Computed values

Q: What does HSE06 ΔSCF on r2SCAN+rVV10 geometries give for a surface In atom (bonded to 5 O, and to 2 O of the adsorbate; 1.5 Å below the adsorbate-free surface's top heavy atom) beside reacted hexafluoroacetylacetone (enol) (split into C5HF6O2 (on In) and H (on O)) on bixbyite-phase In₂O₃ (111) surface after fluorination (3.4 × 10¹⁴ bridging F atoms/cm²) (θ = 0.56 nm⁻²) (remark: its lab check passed, but had no case like this; other products may be lower)?
A: The In 3d5/2 BE shift from the substrate signal is 0.79 eV.